Within r2SCAN, W2CuAl5 (space group No. 123) is found to have a volume of 14.5 Å3/atom.
Within r2SCAN, MgSn(BO3)2 (space group R-3) is found to have an ε_inf of 3.17, a lowest Γ-point optical vibrational wavenumber of 218 1/cm and an ω_max(Γ) with LO–TO splitting of 1412 1/cm.
Within r2SCAN, with independent particles, SrPd2Bi2 (space group P21/m) is found to have an extinction coefficient k of the film at 248 nm of 1.98 and a film RI at 248 nm of 1.72.
the fcc indium (111) surface was studied in r2SCAN+rVV10, where its E_surf equals 0.50 J/m^2. Measurements on In (I4/mmm) find a mean surface energy of 0.63 J/m² (generally measured just below melting point).